Calculated properties

1. amorphous HfO2 with 6.7 OH per nm², full inhibitor layer of butylsilane (bound by SiH3(nBu) + H* → SiC4H11* + H2), 1.19 nm² cell, 4.2 molecules per nm²: rev-vdW-DF2//r2SCAN+rVV10 (remark: r2SCAN+rVV10 missed its lab check on layers' densities and losses; one patch of a glass that a learned potential made; this layer may not form) mean ΔE_r per molecule -1.21 eV
2. bare Co(0001), reaction Ru(acac)3 → C15H20O6Ru* + H* (by C-H scission; Ru(acac)3 = tris(acetylacetonato)ruthenium), 1.47 nm² cell: RPBE//r2SCAN+rVV10 (remark: r2SCAN+rVV10 missed its lab check on barriers; a higher saddle may lie on the way) transition-state energy referenced to the reactants at infinite separation 3.24 eV
3. amorphous SiO2 with 4.1 OH/nm², reaction O-H* + GaMe3 → O-GaMe2* + CH4 (GaMe3 = trimethylgallium) at a full inhibitor layer of (dimethylamino)trimethylsilane (bound by SiMe3(NMe2) + H* → SiC3H9* + C2H7N; 2.8 per nm²), 10 Pa gas pressure, 1.45 nm² cell: transition-state theory on r2SCAN+rVV10 (remark: not checked against measurements; one patch of a glass that a learned potential made; the slab has a lower form; with estimated vibrations) log10(r_net / s⁻¹) per site at 150 °C, competing reactions neglected -14.5, log10(r_net / s⁻¹) per site at 250 °C, competing reactions neglected -12.3, log10(r_net / s⁻¹) per site at 350 °C, competing reactions neglected -10.8
4. bare TiN(100) slab, Mo(CO)6 adsorbed on a full inhibitor layer of 1-octanethiol (bound by OctSH → C8H17S* + ½ H2; 5.6 per nm²), 1.78 nm² periodic slab model: transition-state theory on optB88-vdW//r2SCAN+rVV10 (remark: not checked against measurements; with estimated vibrations) log10 k_des (k_des in s⁻¹) for desorption of the intact molecule at 150 °C 12.7
5. clean tungsten (110) surface, reaction Mo(C6H6)2 → Mo(C6H6)* + C6H6* at a full inhibitor layer of butanethiol (bound by BuSH → C4H9S* + ½ H2; 6.1 per nm²), 10 Pa gas pressure, 1.48 nm² cell: transition-state theory on rev-vdW-DF2//r2SCAN+rVV10 (remark: not checked against measurements; a structure isn't fully relaxed; from a constrained structure, not a true saddle; the final products' energy is unknown; the inhibitors move aside, over an unknown barrier; with estimated vibrations) log10(r_net / s⁻¹) per site at 150 °C, competing reactions neglected -101.4, log10(r_net / s⁻¹) per site at 250 °C, competing reactions neglected -82.3, log10(r_net / s⁻¹) per site at 350 °C, competing reactions neglected -69.3
6. model Ru native oxide: disordered RuO2 overlayer on Ru(0001), 3.8 OH per nm², tricarbonyl(trimethylenemethane)ruthenium adsorbed on a full inhibitor layer of pyridine (bound by pyridine → pyridine*; 1.9 per nm²), less one molecule per cell,, 1.57 nm² periodic slab model: transition-state theory on rev-vdW-DF2//r2SCAN+rVV10 (remark: not checked against measurements; its electronic state is in doubt; one patch of a glass that a learned potential made; with estimated vibrations) Arrhenius activation energy E_a,des for desorption of the intact molecule, T = 250 °C 0.84 eV, log10 k_des (k_des in s⁻¹) for desorption of the intact molecule at 150 °C 8.1, log10 k_des (k_des in s⁻¹) for desorption of the intact molecule at 250 °C 10.1, log10 k_des (k_des in s⁻¹) for desorption of the intact molecule at 350 °C 11.4
7. amorphous TiO2 at 4.1 OH·nm⁻² bearing the O-MoH(C5H5)2* species left when Cp2MoH2 reacts with O-H* and gives off H2, H2 adsorbed, 10 Pa gas pressure, 1.46 nm² cell: transition-state theory on r2SCAN+rVV10 (remark: not checked against measurements; one patch of a glass that a learned potential made) lg θ_eq for molecular adsorption at 250 °C, with no reactions considered -7.2
8. OH-terminated a-MoO3 (4.1 OH/nm²) as a model for molybdenum native oxide, MoO2Cl2 adsorbed on a full inhibitor layer of acetic acid (bound by AcOH + OH* → C2H3O2* + H2O; 4.1 per nm²), 10 Pa gas pressure, 1.46 nm² cell: transition-state theory on r2SCAN+rVV10 (remark: not checked against measurements; a structure isn't fully relaxed; one patch of a glass that a learned potential made; the reference layer relaxed to a lower form; with estimated vibrations) lg θ_eq for molecular adsorption at 400 °C, with no reactions considered -8.4
9. clean copper (111) surface, reaction Co(iPr-amd)2 → C16H33CoN4* + H* (by C-H scission; Co(iPr-amd)2 = bis(N,N'-diisopropylacetamidinato)cobalt), 1.48 nm² periodic slab model: r2SCAN+rVV10 (remark: this method missed its lab check on barriers) transition-state energy referenced to the reactants at infinite separation -1.16 eV
10. clean ruthenium (0001) surface, tricarbonyl(trimethylenemethane)ruthenium adsorbed on a full inhibitor layer of imidazole (bound by imidazole → C3H3N2* + ½ H2; 4.4 per nm²), less one molecule per cell,, 1.57 nm² periodic slab model: transition-state theory on optB88-vdW//r2SCAN+rVV10 (remark: not checked against measurements; with estimated vibrations) Arrhenius activation energy E_a,des for desorption of the intact molecule, T = 250 °C 0.77 eV, log10 k_des (k_des in s⁻¹) for desorption of the intact molecule at 150 °C 8.3, log10 k_des (k_des in s⁻¹) for desorption of the intact molecule at 250 °C 10.1, log10 k_des (k_des in s⁻¹) for desorption of the intact molecule at 350 °C 11.3
11. AlN(0001), with NH2 on three in four of the top Al atoms and NH3 on the rest, carrying the product of Mo(cht)(CO)3 → Mo(cht)(CO)2* + CO, reaction Mo(cht)(CO)2* + H2 → Mo(cht)(CO)2(H2) (which leaves the surface), 1.00 nm² periodic slab model: optB88-vdW//r2SCAN+rVV10 (remark: not checked against measurements; the polar slab has an unscreened field) ΔE, separated reactants → separated products 0.65 eV
12. bare Pt(111), MoO2Cl2 adsorbed on a full inhibitor layer of butylphosphonic acid (bound by BuPO3H2 → PC4H10O3* + ½ H2; 4.8 per nm²), less one molecule per cell,, 1.67 nm² cell: r2SCAN+rVV10 (remark: not checked against measurements; includes a rearrangement of the surface; the reference layer relaxed to a lower form) ΔE_ads for the molecularly adsorbed state (negative = stable) -1.79 eV
13. Si(100)-(2×1) surface with one NH2 and one H per dimer and all NH2 groups aligned on one side of the row, reaction N-H* + Hf(NMe2)4 → N-Hf(NMe2)3* + HNMe2 (Hf(NMe2)4 = tetrakis(dimethylamido)hafnium) at a full inhibitor layer of butanethiol (bound by BuSH + NH2* → C4H9S* + NH3; 3.4 per nm²), less one molecule per cell,, 1.18 nm² periodic slab model: optB88-vdW//r2SCAN+rVV10 (remark: not checked against measurements; an unconfirmed saddle) transition-state energy referenced to the reactants at infinite separation -0.22 eV, surface reaction barrier starting from the adsorbed state 0.94 eV
14. amorphous Al2O3 with 7.2 OH/nm², reaction C6H15Si* + H2 → C6H16Si + H* at a full inhibitor layer of butyl(dimethylamino)dimethylsilane (bound by SiMe2(nBu)(NMe2) + H* → SiC6H15* + C2H7N; 2.7 per nm²), 10 Pa gas pressure, 1.11 nm² cell: transition-state theory on ωB97M-V//r2SCAN+rVV10 (remark: r2SCAN+rVV10 missed its lab check on layers' densities and losses; one patch of a glass that a learned potential made; the slab has a lower form; with estimated vibrations) log10(r_net / s⁻¹) per site at 150 °C, competing reactions neglected -25.6, log10(r_net / s⁻¹) per site at 250 °C, competing reactions neglected -20.2, log10(r_net / s⁻¹) per site at 350 °C, competing reactions neglected -16.6, log10(r_net / s⁻¹) per site at 450 °C, competing reactions neglected -14.0
15. Cu2O(100) with 5.6 bridging OH per nm² (a model of copper's native oxide), carrying the product of Ru(cymene)(chd) → C16H21Ru* + H* (by C-H scission, and then H2O leaves to the gas, taking the surface's OH with it), reaction Ru(cymene)(C6H7)* + H2 → RuH(C6H7)(cymene·H)*, 1.43 nm² periodic slab model: r2SCAN+rVV10 (remark: not checked against measurements; a lower path may exist; the precursor's own reaction is doubtful) surface reaction barrier starting from the adsorbed state 1.53 eV, transition-state energy referenced to the reactants at infinite separation 1.44 eV
16. a-Si3N4 with 4.3 F/nm² and 4.3 NH/nm², reaction Ru(dmbd)(CO)3 → RuC9H10O3* (in which the surface's Si-N bond parts; Ru(dmbd)(CO)3 = tricarbonyl(2,3-dimethylbutadiene)ruthenium), 1.16 nm² periodic slab model: r2SCAN+rVV10 (remark: its edge-sharing tetrahedra may be unusually reactive; one patch of a glass that a learned potential made; the slab has a lower form) length of the O-Si bond created by the reaction, measured in the product 1.65 Å, length of the C-N bond created by the reaction, measured in the product 1.36 Å
17. wurtzite CoO(0001) with 5.7 bridging OH per nm² (a model of cobalt's native oxide), reaction [C4H9O3P]H* + HfCl4 → [C4H9O3P]HfCl3* + HCl at a full inhibitor layer of butylphosphonic acid (bound by BuPO3H2 → PC4H10O3* + H*; 2.8 per nm²), 1.40 nm² cell: r2SCAN+rVV10 (remark: not checked against measurements; a chelated product may be lower) adsorbed-product state energy with respect to the isolated reactants -1.65 eV, ΔE, separated reactants → separated products -1.15 eV
18. (2×1)-reconstructed Si0.5Ge0.5(100) with each dimer atom capped by one H, reaction Si-H* + RuO4 → Si-(RuO4·H)*, 1.22 nm² periodic slab model: r2SCAN+rVV10 (remark: this method missed its lab check on barriers; a lower, reacted state exists; one random arrangement of the alloy) surface reaction barrier starting from the adsorbed state 0.09 eV
19. amorphous WO3 with 4.1 OH per nm² (a model of tungsten's native oxide), reaction Ru(PhEt)(Et-chd) → Ru(PhEt)* + Et-chd (Ru(PhEt)(Et-chd) = (1-ethyl-1,4-cyclohexadiene)(ethylbenzene)ruthenium), 1.46 nm² cell, gas at 10 Pa: transition-state theory on rev-vdW-DF2//r2SCAN+rVV10 (remark: this method missed its lab check on sticking probabilities; a lower path may exist; an electron probably moves on adsorption; an upper limit; crowded by its periodic images; from a constrained structure, not a true saddle; its electronic state is in doubt; one patch of a glass that a learned potential made; the adsorbed molecule is an ion; with estimated vibrations) log10(r_net / s⁻¹) per site at 150 °C, competing reactions neglected -3.3, log10(r_net / s⁻¹) per site at 250 °C, competing reactions neglected -3.0, log10(r_net / s⁻¹) per site at 350 °C, competing reactions neglected -2.8, log10(r_net / s⁻¹) per site at 450 °C, competing reactions neglected -2.6
20. bare TiC(100) slab, reaction Hf(NMe2)4 → Hf(NMe2)3* + NMe2* (Hf(NMe2)4 = tetrakis(dimethylamido)hafnium), 10 Pa gas pressure, 1.21 nm² cell: transition-state theory on rev-vdW-DF2//r2SCAN+rVV10 (remark: this method missed its lab check on sticking probabilities; crowded by its periodic images; the product can fall back, so it assumes a further step that takes 1 s) log10(r_net / s⁻¹) per site at 150 °C, competing reactions neglected -3.4, log10(r_net / s⁻¹) per site at 250 °C, competing reactions neglected -2.8, log10(r_net / s⁻¹) per site at 350 °C, competing reactions neglected -4.3, log10(r_net / s⁻¹) per site at 450 °C, competing reactions neglected -6.4
21. hydroxylated monoclinic ZrO2(-111), with 4.5 bridging OH per nm², carrying the product of Ru(acac)2(CO)2 → Ru(acac)(CO)2* + acac*, reaction Ru(acac)(CO)2* + H2 → RuH(CO)2* + Hacac, 10 Pa gas pressure, 1.33 nm² cell: transition-state theory on HSE06-D3(BJ)//r2SCAN+rVV10 (remark: not checked against measurements; a higher saddle may lie on the way; the precursor's own reaction is doubtful) Arrhenius activation energy at 250 °C, relative to the adsorbed state 1.23 eV, log10 of the first-order rate constant for reaction of the adsorbed species, in s⁻¹, at 250 °C -1.5, log10 of the rate constant of the reverse reaction in s⁻¹ at 250 °C 12.4, log10 of the reactive sticking coefficient at 250 °C -14.0
22. O-precovered Mo(110) (θ = 0.5 ML, threefold hollows, 2×1 structure), tricarbonyl(trimethylenemethane)ruthenium adsorbed on a full inhibitor layer of (dimethylamino)trimethylsilane (bound by SiMe3(NMe2) → SiC3H9* + C2H6N*; 1.1 per nm²), 1.82 nm² periodic slab model: r2SCAN+rVV10 minimum interatomic distance between H of the adsorbed molecule and Mo of the substrate surface 2.99 Å, vertical distance of the precursor's Ru above the undisturbed layer's highest heavy atom 1.6 Å, total Bader charge of the adsorbed molecule -0.02 e